Simulation summary

brownmillerite-type dicalcium aluminate, Zr_Al (4-fold site), 1 in 8 / LDA / net magnetic moment of the simulation cell (spin only) 0.999 Bohr magnetons / largest on-site spin moment 0.320 Bohr magnetons
monoclinic Ca4Hf4O11 (Pm), Y_Hf (6-fold site), 1 in 8 / r2SCAN / net magnetic moment of the simulation cell (spin only) 1 Bohr magnetons / largest on-site spin moment 0.032 Bohr magnetons
MgCdZn2Te4 (R3m), neutral Mg vacancy, 32-atom cell / PBEsol (remark: doubtful) / net magnetic moment of the simulation cell (spin only) 0.351 Bohr magnetons / largest on-site spin moment 0.050 Bohr magnetons
trigonal WMo3Se3Te5 (P3m1), Br_Se (site 2 of 3), 1 in 9 / PBEsol (remark: doubtful) / net magnetic moment of the simulation cell (spin only) 0.356 Bohr magnetons / largest on-site spin moment 0.086 Bohr magnetons
orthorhombic ordered Sn0.2Si0.8 (Imma), Si_i^0, 50-atom cell / mBEEF (remark: doubtful: the moment doesn't fit the electron count, so bands are partly filled on this k-mesh) / net magnetic moment of the simulation cell (spin only) 0.980 Bohr magnetons / largest on-site spin moment 0.125 Bohr magnetons
monoclinic HgZn7SeTe7 (Pm), Bi_Te (site 3 of 7), 1 in 14 / MGGAC (remark: doubtful) / net magnetic moment of the simulation cell (spin only) 0.333 Bohr magnetons / largest on-site spin moment 0.095 Bohr magnetons
tetragonal CuAlSnSe4 (I-4), Br_Se, 1 in 20 / r2SCAN / net magnetic moment of the simulation cell (spin only) 1 Bohr magnetons / largest on-site spin moment 0.185 Bohr magnetons
orthorhombic CsK2CdF5 (Immm), V_Cd^0, 36-atom cell / r2SCAN / net magnetic moment of the simulation cell (spin only) 2 Bohr magnetons / largest on-site spin moment 0.228 Bohr magnetons